Calculated properties

HgCd5Te6 (R3), neutral Cd vacancy defect (site 2 of 3), periodic cell with 24 atoms
functional: WC
remark: doubtful: the moment doesn't fit the electron count, so bands are partly filled on this k-mesh
total magnetization of the cell: 0.578 Bohr magnetons
largest local magnetic moment (spin contribution): 0.051 Bohr magnetons

Hf2Ti4In2C (I4/mmm)
functional: DFT-LDA
remark: doubtful: it includes the strain energy of another functional's geometry
formation energy per atom: -0.37 eV/atom